{"formula": "VRu3Si2", "sg": "P4/mmm", "xc": "DFT-PBEsol", "average DOS within approximately ±0.4 eV of the Fermi level [states/eV per atom]": 0.532, "electron spin polarization in an energy window around EF [%]": 3.31, "largest local spin magnetic moment μ_spin [μB]": 0.249}
{"formula": "Ni2Pd4AgBi", "sg": "P4/mmm", "xc": "r²SCAN+rVV10", "cell volume per atom [A^3/atom]": 15.1}
{"formula": "W3Se2Te4", "sg": "P-6m2", "xc": "r²SCAN+rVV10", "lattice parameter along the a axis [Å]": 3.451, "lattice constant c [Å]": 21.54}
{"formula": "Y5Co2Pt", "sg": "Fmmm", "case": "Va_Pt (q = 0), supercell size: 32 atoms, reference: pure elements", "xc": "DFT-r2SCAN", "E_f [eV]": 4.01}
{"formula": "Li2CaMgCl6", "sg": "R3", "case": "Cu_Ca, 1/4 substitution", "xc": "DFT (LDA)", "net spin magnetization integrated over the cell [μB]": 1, "largest local spin magnetic moment μ_spin [μB]": 0.474}
{"formula": "tetragonal BaO2", "sg": "I4/mmm", "case": "Si substituting for O, 1 in 16", "xc": "r²SCAN+rVV10", "net spin magnetization integrated over the cell [μB]": 2, "largest local spin magnetic moment μ_spin [μB]": 0.179}
{"formula": "Pd3Ge4", "sg": "R-3m", "case": "Co substituting for Pd (next to 7 Ge and 1 Pd), 1 in 12", "xc": "r²SCAN+rVV10", "substitution energy E_sub [eV]": 0.40}
{"formula": "Ba2Rh", "sg": "P42/mnm", "case": "(110) surface, 10.1 Å film", "xc": "DFT-PBEsol", "workfunction [eV]": 2.13}
{"formula": "(10-11) MgNi6Ge6 surface", "sg": "P6/mmm", "case": "7.6 Å thin film", "xc": "r²SCAN+rVV10", "calculated Eg [eV]": 0.00}
{"formula": "Co2PtCu4Al3", "sg": "P3m1", "case": "Ni_Cu (site 4 of 4), 1/12 substitution", "xc": "DFT-r2SCAN", "substitution energy E_sub [eV]": -0.13}
{"formula": "Ru2ZnO6", "sg": "P42/mnm", "xc": "DFT-r2SCAN", "remark": "doubtful: the average over energy may be far from the value at the Fermi level itself, and can even change the other way", "average DOS within approximately ±0.4 eV of the Fermi level [states/eV per atom]": 0.558}
{"formula": "CdCuBi4S8", "sg": "C2/m", "xc": "BLYP", "average DOS within approximately ±0.4 eV of the Fermi level [states/eV per atom]": 0.295}
{"formula": "Hf2TiS5Se", "case": "two-dimensional structure", "xc": "DFT (LDA)", "electron affinity (EA) [eV]": 5.73}
{"formula": "(110) Al2SiTe surface", "sg": "I-42d", "case": "18.9 Å thin film", "xc": "DFT (LDA)", "E_vac − E_VBM [eV]": 5.08}
{"formula": "Al7P3As4", "sg": "R3m", "case": "Va_Al (q = 0) (site 5 of 7), supercell of 42 atoms", "xc": "rMS-RPBEl", "remark": "doubtful: the moment doesn't fit the electron count, so bands are partly filled on this k-mesh", "calculated max. energy gap near EF [eV]": 0.678, "calculated gap between the highest occupied and lowest unoccupied levels [eV]": 0.000}
{"formula": "Pd4Te5S3", "sg": "P3m1", "case": "neutral Te-on-S antisite (site 3 of 3), 36-atom cell", "xc": "rVV10", "average DOS within approximately ±0.4 eV of the Fermi level [states/eV per atom]": 0.500}
{"formula": "HfPd2P2", "sg": "P-3m1", "case": "Hf_P (q = 0), supercell of 30 atoms", "xc": "WC", "average DOS within approximately ±0.4 eV of the Fermi level [states/eV per atom]": 0.471}
{"formula": "(010) ordered In0.2Al0.8As0.6Sb0.4 surface", "sg": "Cm", "case": "8.4 Å thin film", "xc": "SCAN", "electron affinity (EA) [eV]": 4.09}
{"formula": "ordered Hf3.5Zr0.5V3Fe3W2", "sg": "R3m", "xc": "MACE-MPA-0 (machine-learned potential)", "aggregate shear-wave velocity VS [km/s]": 2.290, "Debye temperature (elastic) [K]": 302.8}
{"formula": "ordered Rb0.5Na0.5Mg0.75Cd0.25Bi", "sg": "Fmm2", "xc": "DFT-HSE06", "calculated Eg [eV]": 0.47}
{"formula": "AgCu8Se6", "sg": "R-3", "case": "S_Se, 1/12 substitution", "xc": "DFT-r2SCAN", "remark": "doubtful: the cells may differ in a second way, such as a distortion that only some of them made, so their differences needn't come from the stated change", "lattice parameter along the a axis [Å]": 6.774, "lattice constant c [Å]": 20.78, "average distance from the dopant site to its 6 nearest neighbors [Å]": 2.554, "volume change per atom [%]": 0.055}
{"formula": "ordered In0.5Al0.5P0.25As0.75", "sg": "Amm2", "case": "Sn_As (site 1 of 2), 1/12 substitution", "xc": "DFT-r2SCAN", "lattice parameter along the a axis [Å]": 4.084, "lattice parameter b [Å]": 8.347, "lattice constant c [Å]": 11.84, "average distance from the dopant site to its 4 nearest neighbors [Å]": 2.694, "volume change per atom [%]": 1.597}
{"formula": "Cu2Au3Sn", "sg": "P1", "xc": "DFT-r2SCAN", "ρ_calc [g cm⁻³]": 13.89, "average nearest-neighbor distance [Å]": 2.655, "lattice parameter along the a axis [Å]": 5.117, "lattice parameter b [Å]": 5.133, "lattice constant c [Å]": 5.213, "average distance between Au and its 12 nearest neighbours [Å]": 2.930}
{"formula": "thortveitite-type Y2Si2O7", "case": "Ag_Si, 1/6 substitution", "xc": "BLYP", "net spin magnetization integrated over the cell [μB]": 1, "largest local spin magnetic moment μ_spin [μB]": 0.251}